Relaxed structures from a DFT study of AlAs (F-43m); in shear on (111) along [-1-12]

They can include metastable forms, forms that only their symmetry keeps from distorting, and reference structures, such as a clean host or a free molecule. Many lattices were held, and may come from another functional.

The crystal (AlAs), relaxed in r2SCAN with its shear strain held at 1.4% and its other strains free:
{"group": "Cm", "cell": {"a": 6.963, "b": 4.006, "c": 3.989, "beta": 124.77}, "sites": [["Al", "2a", 0.4997, 0.5, 0], ["As", "2a", 0.2503, 0, 0.75]]}

The crystal (AlAs), relaxed in r2SCAN with its shear strain held at 3.5% and its other strains free:
{"group": "Cm", "cell": {"a": 6.978, "b": 3.995, "c": 3.954, "beta": 124.01}, "sites": [["Al", "2a", 0.4993, 0.5, 0.0002], ["As", "2a", 0.2507, 0, 0.7498]]}

The crystal (AlAs), relaxed in r2SCAN with its shear strain held at 7% and its other strains free:
{"group": "Cm", "cell": {"a": 6.996, "b": 3.979, "c": 3.896, "beta": 122.66}, "sites": [["Al", "2a", 0.4986, 0.5, 0.0008], ["As", "2a", 0.2514, 0, 0.7492]]}

The crystal (AlAs), relaxed in r2SCAN with its shear strain held at 10.5% and its other strains free:
{"group": "Cm", "cell": {"a": 7.003, "b": 3.964, "c": 3.841, "beta": 121.21}, "sites": [["Al", "2a", 0.4978, 0.5, 0.0019], ["As", "2a", 0.2522, 0, 0.7481]]}

The crystal (AlAs), relaxed in r2SCAN with its shear strain held at 14% and its other strains free:
{"group": "Cm", "cell": {"a": 6.998, "b": 3.951, "c": 3.789, "beta": 119.64}, "sites": [["Al", "2a", 0.4971, 0.5, 0.0035], ["As", "2a", 0.2529, 0, 0.7465]]}

The crystal (AlAs), relaxed in r2SCAN with its shear strain held at 17.5% and its other strains free:
{"group": "Cm", "cell": {"a": 6.978, "b": 3.939, "c": 3.742, "beta": 117.93}, "sites": [["Al", "2a", 0.4963, 0.5, 0.0057], ["As", "2a", 0.2537, 0, 0.7443]]}

The crystal (AlAs), relaxed in r2SCAN with its shear strain held at 21% and its other strains free:
{"group": "Cm", "cell": {"a": 6.949, "b": 3.931, "c": 3.7, "beta": 116.1}, "sites": [["Al", "2a", 0.4953, 0.5, 0.0082], ["As", "2a", 0.2547, 0, 0.7418]]}

The crystal (AlAs), relaxed in r2SCAN with its shear strain held at 24.5% and its other strains free:
{"group": "Cm", "cell": {"a": 6.904, "b": 3.923, "c": 3.663, "beta": 114.15}, "sites": [["Al", "2a", 0.4941, 0.5, 0.0111], ["As", "2a", 0.2559, 0, 0.7389]]}

The crystal (AlAs), relaxed in r2SCAN with its shear strain held at 28% and its other strains free:
{"group": "Cm", "cell": {"a": 6.855, "b": 3.918, "c": 3.633, "beta": 112.11}, "sites": [["Al", "2a", 0.4924, 0.5, 0.014], ["As", "2a", 0.2576, 0, 0.736]]}

The crystal (AlAs), relaxed in r2SCAN with its shear strain held at 35% and its other strains free:
{"group": "Cm", "cell": {"a": 6.77, "b": 3.915, "c": 3.573, "beta": 108.1}, "sites": [["Al", "2a", 0.0129, 0, 0.9824], ["As", "2a", 0.2371, 0.5, 0.2676]]}

The crystal (AlAs), relaxed in r2SCAN with its shear strain held at 31.5% and its other strains free:
{"group": "Cm", "cell": {"a": 6.809, "b": 3.916, "c": 3.604, "beta": 110.08}, "sites": [["Al", "2a", 0.4901, 0.5, 0.0163], ["As", "2a", 0.2599, 0, 0.7337]]}

The crystal (AlAs), relaxed in PBEsol with its shear strain held at 1.4% and its other strains free:
{"group": "Cm", "cell": {"a": 6.963, "b": 4.005, "c": 3.989, "beta": 124.77}, "sites": [["Al", "2a", 0.4997, 0.5, 0], ["As", "2a", 0.2503, 0, 0.75]]}

The crystal (AlAs), relaxed in PBEsol with its shear strain held at 3.5% and its other strains free:
{"group": "Cm", "cell": {"a": 6.978, "b": 3.995, "c": 3.953, "beta": 124.01}, "sites": [["Al", "2a", 0.4992, 0.5, 0.0002], ["As", "2a", 0.2508, 0, 0.7498]]}

The crystal (AlAs), relaxed in PBEsol with its shear strain held at 7% and its other strains free:
{"group": "Cm", "cell": {"a": 6.996, "b": 3.978, "c": 3.896, "beta": 122.66}, "sites": [["Al", "2a", 0.4985, 0.5, 0.0009], ["As", "2a", 0.2515, 0, 0.7491]]}

The crystal (AlAs), relaxed in PBEsol with its shear strain held at 10.5% and its other strains free:
{"group": "Cm", "cell": {"a": 7.002, "b": 3.963, "c": 3.84, "beta": 121.21}, "sites": [["Al", "2a", 0.4977, 0.5, 0.0021], ["As", "2a", 0.2523, 0, 0.7479]]}

The crystal (AlAs), relaxed in PBEsol with its shear strain held at 14% and its other strains free:
{"group": "Cm", "cell": {"a": 6.994, "b": 3.95, "c": 3.788, "beta": 119.63}, "sites": [["Al", "2a", 0.497, 0.5, 0.0038], ["As", "2a", 0.253, 0, 0.7462]]}

The crystal (AlAs), relaxed in PBEsol with its shear strain held at 17.5% and its other strains free:
{"group": "Cm", "cell": {"a": 6.971, "b": 3.939, "c": 3.741, "beta": 117.9}, "sites": [["Al", "2a", 0.4961, 0.5, 0.0062], ["As", "2a", 0.2539, 0, 0.7438]]}

The crystal (AlAs), relaxed in PBEsol with its shear strain held at 21% and its other strains free:
{"group": "Cm", "cell": {"a": 6.935, "b": 3.929, "c": 3.699, "beta": 116.04}, "sites": [["Al", "2a", 0.495, 0.5, 0.0092], ["As", "2a", 0.255, 0, 0.7408]]}

The crystal (AlAs), relaxed in PBEsol with its shear strain held at 24.5% and its other strains free:
{"group": "Cm", "cell": {"a": 6.889, "b": 3.924, "c": 3.659, "beta": 114.09}, "sites": [["Al", "2a", 0.4934, 0.5, 0.0123], ["As", "2a", 0.2566, 0, 0.7377]]}

The crystal (AlAs), relaxed in PBEsol with its shear strain held at 31.5% and its other strains free:
{"group": "Cm", "cell": {"a": 6.781, "b": 3.918, "c": 3.576, "beta": 110.09}, "sites": [["Al", "2a", 0.0115, 0, 0.9808], ["As", "2a", 0.2385, 0.5, 0.2692]]}

The crystal (AlAs), relaxed in PBEsol with its shear strain held at 28% and its other strains free:
{"group": "Cm", "cell": {"a": 6.833, "b": 3.92, "c": 3.62, "beta": 112.07}, "sites": [["Al", "2a", 0.4914, 0.5, 0.0159], ["As", "2a", 0.2586, 0, 0.7341]]}

The crystal (AlAs), relaxed in RPBE with its shear strain held at 1.4% and its other strains free:
{"group": "Cm", "cell": {"a": 7.077, "b": 4.072, "c": 4.055, "beta": 124.77}, "sites": [["Al", "2a", 0.4997, 0.5, 0], ["As", "2a", 0.2503, 0, 0.75]]}

The crystal (AlAs), relaxed in RPBE with its shear strain held at 3.5% and its other strains free:
{"group": "Cm", "cell": {"a": 7.092, "b": 4.062, "c": 4.018, "beta": 124.0}, "sites": [["Al", "2a", 0.4993, 0.5, 0.0002], ["As", "2a", 0.2507, 0, 0.7498]]}

The crystal (AlAs), relaxed in RPBE with its shear strain held at 7% and its other strains free:
{"group": "Cm", "cell": {"a": 7.108, "b": 4.045, "c": 3.96, "beta": 122.65}, "sites": [["Al", "2a", 0.4986, 0.5, 0.0008], ["As", "2a", 0.2514, 0, 0.7492]]}

The crystal (AlAs), relaxed in RPBE with its shear strain held at 10.5% and its other strains free:
{"group": "Cm", "cell": {"a": 7.113, "b": 4.032, "c": 3.904, "beta": 121.19}, "sites": [["Al", "2a", 0.4979, 0.5, 0.0018], ["As", "2a", 0.2521, 0, 0.7482]]}

The crystal (AlAs), relaxed in RPBE with its shear strain held at 14% and its other strains free:
{"group": "Cm", "cell": {"a": 7.106, "b": 4.02, "c": 3.851, "beta": 119.61}, "sites": [["Al", "2a", 0.4972, 0.5, 0.0034], ["As", "2a", 0.2528, 0, 0.7466]]}

The crystal (AlAs), relaxed in RPBE with its shear strain held at 17.5% and its other strains free:
{"group": "Cm", "cell": {"a": 7.087, "b": 4.01, "c": 3.803, "beta": 117.9}, "sites": [["Al", "2a", 0.4963, 0.5, 0.0054], ["As", "2a", 0.2537, 0, 0.7446]]}

The crystal (AlAs), relaxed in RPBE with its shear strain held at 21% and its other strains free:
{"group": "Cm", "cell": {"a": 7.054, "b": 4.002, "c": 3.76, "beta": 116.06}, "sites": [["Al", "2a", 0.4952, 0.5, 0.0078], ["As", "2a", 0.2548, 0, 0.7422]]}

The crystal (AlAs), relaxed in RPBE with its shear strain held at 24.5% and its other strains free:
{"group": "Cm", "cell": {"a": 7.01, "b": 3.995, "c": 3.724, "beta": 114.1}, "sites": [["Al", "2a", 0.494, 0.5, 0.0106], ["As", "2a", 0.256, 0, 0.7394]]}

The crystal (AlAs), relaxed in RPBE with its shear strain held at 28% and its other strains free:
{"group": "Cm", "cell": {"a": 6.959, "b": 3.995, "c": 3.691, "beta": 112.08}, "sites": [["Al", "2a", 0.4919, 0.5, 0.013], ["As", "2a", 0.2581, 0, 0.737]]}

The crystal (AlAs), relaxed in RPBE with its shear strain held at 31.5% and its other strains free:
{"group": "Cm", "cell": {"a": 6.92, "b": 3.992, "c": 3.657, "beta": 110.11}, "sites": [["Al", "2a", 0.4893, 0.5, 0.0149], ["As", "2a", 0.2607, 0, 0.7351]]}

The crystal (AlAs), relaxed in RPBE with its shear strain held at 35% and its other strains free:
{"group": "Cm", "cell": {"a": 6.879, "b": 3.991, "c": 3.616, "beta": 108.17}, "sites": [["Al", "2a", 0.0139, 0, 0.9832], ["As", "2a", 0.2361, 0.5, 0.2668]]}

The crystal (AlAs), relaxed in RPBE with its shear strain held at 33.25% and its other strains free:
{"group": "Cm", "cell": {"a": 6.897, "b": 3.99, "c": 3.64, "beta": 109.11}, "sites": [["Al", "2a", 0.0121, 0, 0.984], ["As", "2a", 0.2379, 0.5, 0.266]]}

The crystal (AlAs), relaxed in RPBE with its shear strain held at 29.89% and its other strains free:
{"group": "Cm", "cell": {"a": 6.937, "b": 3.992, "c": 3.673, "beta": 111.01}, "sites": [["Al", "2a", 0.4906, 0.5, 0.0143], ["As", "2a", 0.2594, 0, 0.7357]]}
